With r²SCAN, we obtain for monoclinic CsCaMnCl$_{6}$(100) surface (C2) (6.9 Å thick film) an ionization potential of 7.36 eV.
With HISS, we obtain for tetragonal MgHfZrPd(110) surface (P4mm) (6.9 Å thick film) (remark: doubtful: it includes the strain energy of another functional's geometry) a surface energy of 1.73 J/m².
Calculations on V$_\text{Zn}$ (q = 0) (site 2 of 3) in monoclinic PtZn$_{3}$ (C2/m) (32-atom simulation cell, Pt-rich chemical potentials) with PET-MAD-S 1.6 (machine-learned potential) yield a formation energy of 0.19 eV.
With LDA, we obtain for tetragonal MgZn$_{2}$Al$_{2}$ (I4/mmm) a density of states within about 0.4 eV of the Fermi level of 0.319 states/eV per atom.
Calculations on Y3Si2 (P4/mbm) with HSE06 yield a density of states within about 0.4 eV of the Fermi level of 0.631 states/eV per atom.
Calculations on As$_\text{N}$ in rhombohedral Y$_{2}$NO (R$\bar{3}$m) (1/7 substitution) with r²SCAN+D3(BJ)-ATM yield a density of states within about 0.4 eV of the Fermi level of 0.255 states/eV per atom.
Calculations on ZrNbCN (P3m1) with rev-vdW-DF2 yield a density of states within about 0.4 eV of the Fermi level of 0.289 states/eV per atom.
Calculations on V$_\text{S}$ (q = 0) (site 1 of 3) in trigonal TaMoS$_{3}$Se (P$\bar{3}$m1) (supercell of 36 atoms) with HSE06 yield a density of states within about 0.4 eV of the Fermi level of 0.307 states/eV per atom.
With r²SCAN, we obtain for monoclinic LaGa$_{3}$(001) surface (C2/m) (20.8 Å thick film) a density of states within about 0.2 eV of the Fermi level of 0.273 states/eV per atom.
Calculations on Se$_\text{S}$ (next to 1 In, 2 Mg and 1 Sc) in orthorhombic MgScInS$_{4}$ (Imma) (1/16 substitution) with r²SCAN yield a calculated widest gap near the Fermi level of 1.003 eV and a calculated gap between filled and empty levels of 1.003 eV.
Calculations on Sn$_\text{Sb}$ (4-fold site) in tetragonal La$_{2}$IrNi$_{4}$Sb$_{3}$ (P$\bar{4}$m2) (8.33% Sn-doped) with r²SCAN+rVV10 yield a density of states within about 0.4 eV of the Fermi level of 0.841 states/eV per atom.
Calculations on In$_\text{As}$ (q = 0) (site 4 of 4) in rhombohedral In$_{7}$PAs$_{4}$Sb$_{2}$ (R3m) (relative to the pure elements, supercell of 42 atoms) with PBEsol (remark: doubtful: it relaxed to a cell whose proportions differ from the given one's by over 8%) yield a formation energy of 1.98 eV.
Calculations on Hf3ZrC2N2 (R3m) with PBEsol yield a formation energy of -1.50 eV per atom.
Calculations on a slab cut parallel to the (110) plane of MgYAuAg (thickness ~7 Å, In replacing the outermost Ag atoms) with LDA yield a calculated band gap of 0.00 eV.
Calculations on monoclinic Ba$_{5}$Bi$_{2}$O$_{2}$ (C2/m) with HSE06 yield a volume of 35.0 Å³ per atom.
With GAM, we obtain for tetragonal Zr$_{2}$PdZn$_{2}$ (P4/mbm) a density of states within about 0.4 eV of the Fermi level of 0.860 states/eV per atom.
With LDA, we obtain for a slab cut parallel to the (11$\bar{2}$0) plane of Au$_{2}$InSn (thickness ≈ 8 Å, indices referred to the ordered cell) a calculated band gap of 0.00 eV.
Calculations on an ultrathin sheet of monoclinic ordered HfS$_{0.2}$Se$_{1.8}$ (Cm) (2L) with rev-vdW-DF2 yield an ionization potential of 5.73 eV.
With PBEsol, we obtain for In$_\text{i}$ (q = 0) in trigonal Co$_{2}$In$_{3}$ (P$\bar{3}$m1) (supercell of 30 atoms) (remark: doubtful) a net spin moment of the cell of 0.000 μB.
With PBEsol, we obtain for monoclinic Ta$_{2}$NbW$_{5}$ (P2/m) a formation energy of -0.07 eV per atom.
Calculations on As$_\text{Si}$ in Mn5Si3-type V$_{5}$Si$_{3}$ (1/12 substitution) with r²SCAN+rVV10 yield a density of states within about 0.4 eV of the Fermi level of 0.715 states/eV per atom, a spin polarisation near the Fermi level of 7.75 %, a net spin moment of the cell of 7.727 μB and a largest spin moment on one atom of 0.882 μB.
With HSE06, we obtain for Se$_\text{P}$ (q = 0) in cubic Zn$_{4}$P$_{6}$N$_{12}$Se (I$\bar{4}$3m) (supercell of 46 atoms) a calculated widest gap near the Fermi level of 2.999 eV, a calculated gap between filled and empty levels of 1.479 eV, a net spin moment of the cell of 1 μB and a largest spin moment on one atom of 0.144 μB.
With LDA, we obtain for hexagonal Y$_{6}$FeIn$_{2}$ (P$\bar{6}$2m) a density of states within about 0.4 eV of the Fermi level of 1.376 states/eV per atom, a largest spin moment on one atom of 0.336 μB and a spin polarisation near the Fermi level of -4.85 %.
Calculations on monoclinic Al$_{2}$S$_{3}$(100) surface (C2/m) (14.9 Å thick film) with LAK yield an electron affinity of 4.12 eV.